First-principles data

DFT-PBEsol gives Al3Ru7 (space group C2/m) (8 GPa) a theoretical band gap of 0.00 eV. DFT (r2SCAN) predicts that As5Ga6Sb (space group P3m1) (remark: doubtful: the gap is so narrow that the bands may be crossed or inverted) has a theoretical smallest direct gap of 0.062 eV. rVV10 gives C10H10O2S2 (space group C2/c) (+1.5% biaxial strain in (010), no Poisson relaxation) a mean electron effective mass of 2.65 electron masses. DFT-PBEsol gives AgHf (space group P4/nmm) (strained +1.5% in shear between [100] and [001]) a reflectance at 589 nm of 56.42 %, a refractive index at 589 nm of 3.823, an extinction coefficient at 589 nm of 3.440, a refractive index at 193 nm of 1.800 and an extinction coefficient at 193 nm of 1.942. hybrid DFT (HSE06) predicts that AlCoF6 (space group R-3) has a largest spin moment on one atom of 3.356 μB. r2SCAN+D3(BJ) gives nitrogen (space group P4_2/mnm) an energy relative to the R-3c structure of 0.58 meV/atom. DFT-PBEsol gives BeMg3S2Se2 (space group R3m) (-1.5% (10-10) biaxial strain) a hole mass (harmonic mean over directions) of 0.578 m_e, an energy relative to the unstrained cell of 2.708 meV/atom and a mean in-plane stress, positive in tension of -1.269 GPa. DFT-PBEsol gives NiPd2Sn4 (space group R-3m) a volume of 19.9 Å³ per atom. HISS predicts that Au4In3La (space group P4/mmm) has a theoretical band gap of 0.00 eV. DFT (LDA) predicts that Hf3NbO8 (space group P-4m2) (-2.25% (001) biaxial strain) (remark: doubtful: the average over energy may be far from the value at the Fermi level itself, and can even change the other way) has a density of states within about 0.4 eV of the Fermi level of 0.316 states/eV per atom. vdW-DF3-opt1 gives ordered Hf0.5Zr0.5Zn2 (space group Immm) (remark: doubtful: it includes the strain energy of another functional's geometry) a formation energy of -0.29 eV per atom. DFT (r2SCAN) gives Co8Pd3 (space group C2/m) a net magnetic moment of 1.45 μB per atom. DFT (r2SCAN) predicts that AgAu4Sb (space group Cmmm) has a formation energy of 0.05 eV per atom. hybrid DFT (HSE06) gives CsMgP (space group P4/nmm) a theoretical band gap of 2.13 eV. TM gives MoTlOF2 (space group Imma) (C2/m order) (remark: doubtful: it includes the strain energy of another functional's geometry) an energy relative to the P4/mmm order of -36.84 meV/atom. SevenNet-0 (machine-learned potential) gives BaSrSn2Br12 (space group R-3m) (remark: doubtful: it relaxed to a cell whose proportions differ from the given one's by over 8%) a formation energy of -1.35 eV per atom.